First-principles data

Within DFT (r2SCAN), BaNiSi₃ (space group Cmcm, orthorhombic) is found to have a 5p orbital population per Ba atom (occupied states) of 5.9, a centre of gravity of the occupied Ba 5p states with respect to the Fermi energy of -13.06 eV, a 3d orbital population per Ni atom (occupied states) of 8.9, a centre of gravity of the occupied Ni 3d states with respect to the Fermi energy of -2.32 eV, a 3p orbital population per Si atom (occupied states) of 3.0 and a centre of gravity of the occupied Si 3p states with respect to the Fermi energy of -3.50 eV.

Within r2SCAN+rVV10, C₁₀H₅ClO₃ (space group P-1, triclinic) is found to have a 2p orbital population per C atom (occupied states) of 2.6, a normalized first moment of the occupied C 2p projected density of states about the VBM of -5.39 eV, a 1s orbital population per H atom (occupied states) of 0.7, a normalized first moment of the occupied H 1s projected density of states about the VBM of -6.21 eV, a 2p orbital population per O atom (occupied states) of 4.3 and a normalized first moment of the occupied O 2p projected density of states about the VBM of -3.98 eV.

Within r2SCAN+rVV10, KNa₂AsS₄ (space group I-42m, tetragonal) is found to have a 3p orbital population per K atom (occupied states) of 6.0, a normalized first moment of the occupied K 3p projected density of states about the VBM of -12.66 eV, a 4s orbital population per As atom (occupied states) of 1.4, a normalized first moment of the occupied As 4s projected density of states about the VBM of -12.57 eV, a 4p orbital population per As atom (occupied states) of 2.7 and a 3p orbital population per S atom (occupied states) of 4.9.

Li₄Yb₃Ge₂N₆ (space group C2/m, monoclinic) was studied in DFT (r2SCAN), where its 5d orbital population per Yb atom (occupied states) equals 1.1, its centre of gravity of the occupied Yb 5d states with respect to the Fermi energy equals -4.90 eV, its 4f orbital population per Yb atom (occupied states) equals 13.8, its centre of gravity of the occupied Yb 4f states with respect to the Fermi energy equals -0.27 eV, its 4s orbital population per Ge atom (occupied states) equals 0.6 and its centre of gravity of the occupied Ge 4s states with respect to the Fermi energy equals -9.22 eV.

Y₂Pd₃ZnGe₄ (space group P-4m2, tetragonal) was studied in DFT (r2SCAN), where its 4s orbital population per Ge atom (occupied states) equals 1.4, its centre of gravity of the occupied Ge 4s states with respect to the Fermi energy equals -8.98 eV, its 4p orbital population per Ge atom (occupied states) equals 3.0 and its centre of gravity of the occupied Ge 4p states with respect to the Fermi energy equals -3.38 eV.

ZrCoGe3 (space group Cmmm) was studied in DFT (r2SCAN), where its 4p orbital population per Ge atom (occupied states) equals 2.8 and its centre of gravity of the occupied Ge 4p states with respect to the Fermi energy equals -4.07 eV.

Ag₄AuZn (space group Amm2, orthorhombic) was studied in DFT (r2SCAN), where its 4d orbital population per Ag atom (occupied states) equals 9.9, its centre of gravity of the occupied Ag 4d states with respect to the Fermi energy equals -4.88 eV, its 5d orbital population per Au atom (occupied states) equals 9.8, its centre of gravity of the occupied Au 5d states with respect to the Fermi energy equals -4.34 eV, its 3d orbital population per Zn atom (occupied states) equals 10 and its centre of gravity of the occupied Zn 3d states with respect to the Fermi energy equals -7.66 eV.

Within DFT (r2SCAN), Ti₂Pd₂Cu₃ (space group C2/m, monoclinic) is found to have a 3d orbital population per Ti atom (occupied states) of 2.9, a centre of gravity of the occupied Ti 3d states with respect to the Fermi energy of -2.31 eV, a 4d orbital population per Pd atom (occupied states) of 9.2, a centre of gravity of the occupied Pd 4d states with respect to the Fermi energy of -3.83 eV, a 3d orbital population per Cu atom (occupied states) of 9.7 and a centre of gravity of the occupied Cu 3d states with respect to the Fermi energy of -3.40 eV.